Calculated properties

Q: What does r²SCAN molecular dynamics give for the recoil ejection of HfF5 from the surface of reconstructed bare monoclinic HfO2(001) with O then replaced by 2 F at 8.5 per nm² (9.425 eV outward normal kick, whole HfF5 moiety with shared ligands, anchored by 1 Hf-O, 1 Hf-F and 5 F-Hf bonds, Hf 1.57 Å below the highest atom, 1.06 nm² cell, 0 K, 1 trajectory) (remark: may be off, as the trajectory didn't conserve energy well)?
A: The ΔPE at 328.64 fs is 6.98 eV and the ΔPE at 367.64 fs is 6.13 eV.